Simulation summary

Crystal	Space group	Method	Arithmetic mean of the Voigt and Reuss shear moduli [GPa]	Young's modulus E in the Hill approximation [GPa]	Elastic constant C11 [GPa]	Elastic constant C12 [GPa]	Elastic constant C13 [GPa]	Elastic constant C33 [GPa]
GeSn2S2Se4	P3m1	rVV10	16.18	42.13	96.44	33.02	21.78	30.36